{"formula": "isobutene adsorbed on hydroxylated α-Al2O3(0001), with 15.3 bridging OH per nm²", "case": "molecularly adsorbed at 0.73 per nm²", "xc": "r²SCAN+rVV10", "remark": "not checked against measurements", "Ead (negative values indicate attraction to the surface) [eV]": -0.51}
{"formula": "B2H6 adsorbed on amorphous SiO2 functionalized with Si-CH3 groups at 4.1 per nm²", "case": "molecularly adsorbed at 0.69 per nm²", "xc": "r²SCAN+rVV10", "remark": "not checked against measurements; one small patch, and a learned potential made the glass", "Ead (negative values indicate attraction to the surface) [eV]": -0.33}
{"formula": "SiH4(ads) on a-HfO2, OH site density 6.7 /nm²", "case": "molecularly adsorbed at 0.84 per nm²", "xc": "ωB97M-V//r²SCAN+rVV10", "remark": "not checked against measurements; one small patch, and a learned potential made the glass", "Ead (negative values indicate attraction to the surface) [eV]": -0.45}
{"formula": "CH4 on the bare p(2×2)-reconstructed Si(100) surface with buckled dimers", "case": "molecularly adsorbed at 0.85 per nm²", "xc": "rev-vdW-DF2//r²SCAN+rVV10", "remark": "the same calculation in r2SCAN+rVV10 missed its lab check", "Ead (negative values indicate attraction to the surface) [eV]": -0.18}
{"formula": "MoO2Cl2 adsorbed on Si-precovered Mo(110) with 10.7 Si atoms per nm²", "case": "cell cross-section 1.12 nm^2", "xc": "optB88-vdW//rev-vdW-DF2", "remark": "the same calculation in rev-vdW-DF2 missed its lab check on clean surfaces; an adsorbed state may be short-lived", "adsorption energy, with more negative values meaning stronger binding [eV]": -2.15}